First-principles data

| crystal | symmetry | system | method | average volume per atom [Å^3/atom] |
|---|---|---|---|---|
| NbMoRuAu | F-43m, #216 | at 2 GPa | PET-OMat-S (machine-learned potential) | 16.5 |
| Ba2ZrHfO6 | P4/mmm, #123 | - | GGA-PBE | 15.0 |